crystal & case & functional & remark & O K-edge absorption onset shift relative to the same atom without the defect [eV] & O K-edge XANES centroid shift (same atom, with defect minus without) [eV] \\
\hline
a-InGaZnO$_4$ cooled at a rate of 3 × 10¹² K/s & O atom (of a hydroxyl; neighbours Zn at 1.97 Å (which has 4 O), In at 2.12 Å (6 O); H at 0.971 Å; 0.97 Å from the defect) at interstitial H (charge +1; as a hydroxyl; nearest metals Zn at 2.4 Å, In at 2.7 Å, Zn at 2.9 Å, Ga at 3.0 Å and Zn at 3.0 Å) & LAK with a full core hole on r²SCAN geometries & such values missed their lab check; a learned potential made the glass; includes a lasting rearrangement of the glass & 1.61 & 0.84 \\